Computed values

Formula  Symmetry  Case  Functional  Remark  Result
Mn2Fe2CoNi  P4mm  1 + 1 superlattice  MEAM (force field)  -  shear modulus (Hill average) 38.96 GPa; Young's modulus (Hill average) 108.5 GPa; Poisson's ratio (Hill average) 0.393; longitudinal speed of sound in a polycrystal 5.240 km/s; transverse speed of sound in a polycrystal 2.203 km/s; elastic Debye temperature 326.8 K
ordered Al₀.₂₅In₀.₂₅Ga₀.₅Sb  P3m1  m/n superlattice, m = 1, n = 1  PBEsol  doubtful  elastic constant C44 21.37 GPa; Poisson's ratio (Hill average) 0.296; Vickers hardness (empirical estimate) 3.493 GPa; longitudinal speed of sound in a polycrystal 3.894 km/s; transverse speed of sound in a polycrystal 2.094 km/s; elastic Debye temperature 223.4 K
BiSbSe2Te  -  sheet, two layers, parallel, Se over Bi  LDA  -  electron affinity 4.8 eV
TiSe2  -  sheet  rev-vdW-DF2  -  density of states within about 0.2 eV of the Fermi level 0.334 states/eV per atom
WS2  -  sheet, two layers, turned 180°, S over S  PBE+D3(BJ)  -  ionization energy 5.5 eV
ordered Hf₀.₅Zr₀.₅VSiGe  Pmm2  m/n superlattice, m = 2, n = 2  LDA  -  computed band gap 0.0 eV
VSnS₄  P3̄m1  -  PBE  doubtful: it includes the strain energy of another functional's geometry  formation energy -0.5 eV per atom
Y₃SiGeF  Pmm2  m/n superlattice, m = 1, n = 1  PET-MAD-S 1.6 (machine-learned potential)  doubtful: it relaxed to a cell whose proportions differ from the given one's by over 8%  shear modulus (Hill average) 15.03 GPa; Young's modulus (Hill average) 42.06 GPa; highest zone-centre vibration of the computed cell 326.8 cm⁻¹
TaWS₂Se₂  Pm  -  r2SCAN  -  computed band gap 0.0 eV
HfVCN  P4/mmm  -  PET-OMat-S (machine-learned potential)  -  volume 11 Å³ per atom
PtSe₂  -  2D sheet, two stacked monolayers, same orientation, selenium above deeper-lying selenium  r2SCAN+rVV10  -  ionization energy 5.3 eV
SnPtSSeTe2  P3m1  2 + 2 superlattice  PBE+D3(BJ)  -  density of states within about 0.4 eV of the Fermi level 0.388 states/eV per atom